First-principles data

* calcite-type AlBO3 [R-3c]: r²SCAN+rVV10 calculated band gap 6.8 eV
* silver iodide AgI [Fm-3m]: HSE06 calculated band gap 1.7 eV; vs lab value: AgI (wurtzite, P63mc): band gap = 2.8 eV (300 K)